{"compound": "Ba2AgAl4Si3", "space_group": "P-4m2, No. 115", "method": "r²SCAN", "unscreened Drude plasma frequency ħω_p [eV]": 3.64, "lowest bare plasma energy over all polarisations [eV]": 1.45, "lowest plasmon energy [eV]": 12.48, "percentage of solar radiation absorbed by an opaque slab [%]": 42, "luminous transmittance of a 10 nm thick film [%]": 22, "hyperbolic window width [eV]": 0.00}